Computed values

Mn₂GaC in C2/m
functional: r2SCAN
average nearest-neighbor distance at the 3-coordinate Mn site: 1.983 angstrom